crystal	space group	system	functional	static permittivity, as AMSET was given it	polar phonon's effective energy [meV]
NaZn2InTe4	I-42m	-	phonons at Γ and the response to a field (r2SCAN)	10.1	21
Ba2BiInS5	Cmc2_1	-	phonons at Γ and the response to a field (r2SCAN+rVV10)	23.5	26
ZnBe2Se3	Cc	-	phonons at Γ and the response to a field (r2SCAN)	8.3	45
Ba2GaGeP	P2_1/m	-	phonons at Γ and the response to a field (r2SCAN)	26.8	17
AgCd2AlS4	I-4	-	phonons at Γ and the response to a field (r2SCAN)	8.5	35
SrZnOSe	P6_3mc	-	phonons at Γ and the response to a field (r2SCAN+rVV10)	10.1	36
CuZn3InS5	P1	-	phonons at Γ and the response to a field (r2SCAN)	9.2	39
MgHg3S4	I-42m	temperature: 900, bands: hse06, carriers: holes, doping: 19	phonons at Γ and the response to a field (r2SCAN+rVV10)	16.3	21
Li2SrSiTe4	I-42m	-	phonons at Γ and the response to a field (r2SCAN+rVV10)	10.4	22
Ba2InO3I	P4/nmm	temperature: 600, bands: hse06, carriers: holes, doping: 19	phonons at Γ and the response to a field (r2SCAN)	17.9	32
α-BaCu2Se2	-	-	phonons at Γ and the response to a field (r2SCAN+rVV10)	15.9	20
CdZn4Se4S	I-4	temperature: 600, bands: hse06, carriers: electrons, doping: 19	phonons at Γ and the response to a field (r2SCAN)	9.6	31
SrLa2Se4	I-42d	temperature: 600, carriers: electrons, doping: 19	phonons at Γ and the response to a field (r2SCAN+rVV10)	18.7	24
lead metasilicate	R-3	-	phonons at Γ and the response to a field (r2SCAN+rVV10)	8.7	68
Cu2TiSe3	C2/m	-	phonons at Γ and the response to a field (r2SCAN+rVV10)	22.5	27
SrBiO3	P2_1/c	-	phonons at Γ and the response to a field (r2SCAN)	30.6	46
Ag2ZnSiTe4	I-4	-	phonons at Γ and the response to a field (r2SCAN)	11.3	21
Ba3In2P4	C2/c	temperature: 600, carriers: electrons, doping: 19	phonons at Γ and the response to a field (r2SCAN+rVV10)	18.2	26
Na2CdSnS4	I-4	-	phonons at Γ and the response to a field (r2SCAN+rVV10)	7.6	32
CuGa2AsTe2	I-4m2	-	phonons at Γ and the response to a field (r2SCAN+rVV10)	14.2	28
In2Se3	Cc	-	phonons at Γ and the response to a field (r2SCAN+rVV10)	11.3	18
CuBSeS	Cc	-	phonons at Γ and the response to a field (r2SCAN)	9.6	53
monoclinic Ga2S3	Cc	-	phonons at Γ and the response to a field (r2SCAN)	9.3	32
barium tritelluride	P-42_1m	-	phonons at Γ and the response to a field (r2SCAN+rVV10)	21.4	13